First-principles data

amorphous Al$_{2}$O$_{3}$ capacitor with W(110) electrodes and 6.2 excess O atoms per nm², model's 48 W atoms bonded to 14 W in the electrode in a stack / PBEsol on r²SCAN geometries (remark: atoms' shifts narrowly missed their lab check; one small model of the interface; the stack has a lower, rebuilt form) / mean initial-state W 4f CLS relative to the average BE in the electrode interior 0.00 eV / minimum initial-state contribution to the W 4f binding-energy shift, measured from the mean line inside the electrode -0.09 eV / maximum initial-state W 4f core-level shift relative to the mean line inside the electrode 0.08 eV